CF2 on the hydroxylated (001) facet of monoclinic-phase ZrO2 bearing 7.5 bridging OH nm⁻², molecular adsorbate, areal density 0.93 nm⁻²
functional: r2SCAN+rVV10
remark: not checked against measurements; at best metastable, as a reacted form is lower in r2SCAN+rVV10
binding energy to the surface (negative if bound): -1.53 eV

Ta(NtBu)(NEt2)3 adsorbed on bare GaN(10-10), molecular adsorbate, areal density 0.55 nm⁻²
functional: ωB97M-V//r2SCAN+rVV10
remark: not checked against measurements; partly dissociated, with a bond stretched by over 18%
binding energy to the surface (negative if bound): -4.06 eV

N2O adsorbed on the Mo(110) surface with 2.3 preadsorbed Cp ligands per nm², slab cell with a surface area of 1.75 nm²
functional: optB88-vdW//rev-vdW-DF2
remark: the same calculation in rev-vdW-DF2 missed its lab check on clean surfaces; an adsorbed state may be short-lived; it may split as it lands
ΔE_ads (negative for stable adsorption): -3.34 eV

SiH2(NHtBu)2 adsorbed on Si(111), with one Cl on each top Si atom, coverage 0.65 per nm², intact
functional: rev-vdW-DF2//r2SCAN+rVV10
remark: not checked against measurements
binding energy to the surface (negative if bound): -0.48 eV

(CH3)2NNH2 adsorbed on Ir(111) precovered with 1.9 (EtCp) per nm², 1.61 nm² cell
functional: r2SCAN+rVV10//rev-vdW-DF2
remark: the same calculation in rev-vdW-DF2 missed its lab check on clean surfaces
ΔE_ads (negative for stable adsorption): -1.44 eV

Si2H6 adsorbed on Si-terminated C54-TiSi2(111) precovered with 3.9 (Cp) per nm², slab cell with a surface area of 1.82 nm²
functional: r2SCAN+rVV10//rev-vdW-DF2
remark: the same calculation in rev-vdW-DF2 missed its lab check on clean surfaces; the layer has a lower arrangement that the search missed
ΔE_ads (negative for stable adsorption): -0.36 eV

CoCl2 on Si-terminated CoSi2(111) with a preadsorbed CH3 density of 5.4 × 10¹⁴ cm⁻², slab cell with a surface area of 1.12 nm²
functional: RPBE//rev-vdW-DF2
remark: the same calculation in rev-vdW-DF2 missed its lab check on clean surfaces; the surface itself rearranges; the layer rearranges into a lower form than its reference
ΔE_ads (negative for stable adsorption): -2.53 eV
adsorption energy relative to that on the clean surface (positive = destabilized): -0.16 eV

NiCp2 adsorbed on Ni/Si-terminated NiSi(111) precovered with 3.9 I per nm², slab cell with a surface area of 1.54 nm²
functional: r2SCAN+rVV10//rev-vdW-DF2
remark: the same calculation in rev-vdW-DF2 missed its lab check on clean surfaces
ΔE_ads (negative for stable adsorption): -1.19 eV
adsorption energy relative to that on the clean surface (positive = destabilized): 0.57 eV

Ru(CH2CHCHCH2)(CO)3 adsorbed on Ru(0001) with a precoverage of 7.5 CO nm⁻², slab cell with a surface area of 1.59 nm²
functional: optB88-vdW//rev-vdW-DF2
remark: the same calculation in rev-vdW-DF2 missed its lab check on clean surfaces
ΔE_ads (negative for stable adsorption): -2.84 eV

Al(N(CH3)2)2(acac) adsorbed on Al-terminated NiAl(100), acac: acetylacetonate
functional: RPBE//rev-vdW-DF2
remark: the same calculation in rev-vdW-DF2 missed its lab check
ΔE_ads (negative for stable adsorption): -1.60 eV
formation energy E_f with respect to solid aluminum and gaseous CH4, H2O, NH3 and H2: 7.27 eV

PH3 adsorbed on amorphous Ta2O5 with 4.7 OH per nm², coverage 0.79 per nm², intact
functional: RPBE-D3//r2SCAN+rVV10
remark: not checked against measurements; one small patch, and a learned potential made the glass; the surface is metastable, as it has a lower form
binding energy to the surface (negative if bound): -0.53 eV

SiH3N(CH3)2(ads) on Mo3Si(110) with Si termination and a precoverage of 8.9 Si/nm², slab cell with a surface area of 1.35 nm²
functional: rev-vdW-DF2
remark: this method missed its lab check on clean surfaces
ΔE_ads (negative for stable adsorption): -0.94 eV